Calculations on Cd substituting for In in Mg4Pt2InAl (P-6m2) (1 in 4) with PET-MAD-S 1.6 (machine-learned potential) yield a substitutional energy of 0.5 eV.
Calculations on Ce$_2$N$_2$Se (11$\bar{2}$0) (P$\bar{3}$m1) (7.8 Å film) with r²SCAN+SOC (remark: doubtful: it includes the strain energy of another functional's geometry) yield a surface energy γ of 1.1 J/m².
Calculations on BaSr$_3$Au$_8$Al$_4$Sn$_4$ (I4mm) with SOGGA11 yield a calculated band-gap energy of 0.0 eV.
With EAM (force field), we obtain for the (0001) surface of Co3PtNi3 (P63/m) (10.2 Å film) a surface energy γ of 2.1 J/m².
Calculations on a Sb$_{\mathrm{Sn}}$ center in Mg$_2$Sn$_2$GeO$_8$ (C2/m) (1 in 4) with hybrid DFT (HSE06) yield a calculated largest spacing between adjacent energy levels near the Fermi level of 3.129 eV and a calculated highest occupied to lowest unoccupied eigenvalue gap of 0.000 eV.
With r²SCAN+rVV10, we obtain for an Au$_{\mathrm{Mn}}$ center (site 2 of 3) in Mn$_3$WO$_6$ (R3) (1 in 12) a calculated largest spacing between adjacent energy levels near the Fermi level of 0.822 eV and a calculated highest occupied to lowest unoccupied eigenvalue gap of 0.000 eV.
Calculations on CdHg$_4$SSe$_4$ (010) (Imm2) (4.3 Å film) with HSE12s yield a calculated minimum direct band gap of 1.964 eV.
Calculations on a (010)-oriented film of Y$_2$CuTe (about 11 Å thick (on the ordered crystal's own axes), with Se for the outermost Te) with hybrid DFT (HSE06) yield a calculated band-gap energy of 0.0 eV.
With r²SCAN+SOC, we obtain for CrB-type ScGa (100) (7.9 Å film) a surface energy γ of 1.6 J/m².
With DFT (PBEsol), we obtain for Hf$_3$Zr$_3$AuSb$_2$ (P31m) a DOS within ~0.4 eV of E$_F$ of 0.627 states/eV per atom.
With vdW-DF-cx, we obtain for Pb substituting for Ag in RbAgZnSe2 (C2/m) (1 in 6) a total magnetic moment per cell of 0.999 Bohr magnetons and a largest on-site spin moment of 0.400 Bohr magnetons.
With PBEsol+D3, we obtain for BaSrO$_4$ (Cmmm) (remark: doubtful: it includes the strain energy of another functional's geometry) an E$_{mix}$ (ref. BaO$_2$ and SrO$_2$, both I4/mmm) of 31.02 meV per atom.